crystal  symmetry  case  functional  enthalpy relative to the rocksalt structure [meV/atom]
wurtzite InSb  P63mc  at 1 GPa  WC  -15.19